Simulation summary

Sn in place of Si at the interface of C49-TiSi2(010) on Si(001) (0.84×10¹⁴ per cm²) was studied in r2SCAN (remark: an idealized interface; this method failed its lab check), where its change in electron barrier height upon doping equals 0.04 eV.
Within r2SCAN+rVV10, a P213 CoSi(100)/Fm-3m DyH2(111) stack is found to have a work of separation of 2.59 J/m2, a smallest cross-interface atomic separation of 1.60 Å and a contact potential across the interface of 1.63 eV.
Within HSE06 with r2SCAN's spin-orbit shift, a vertical MoS2/BiI3 heterostructure of monolayers is found to have a calculated bandgap of BiI3 of 2.164 eV and a calculated bandgap of MoS2 of 2.074 eV.
Pt3Sn(111) on CaWO4(001) (scheelite structure) was studied in r2SCAN+rVV10 (remark: this method failed a lab check: a work of adhesion's change between two substrates), where its work of separation equals 0.55 J/m2, its interfacial work of adhesion (bounded above by 2γ of the metal) equals 0.55 J/m2 and its Young's contact angle equals 133 deg.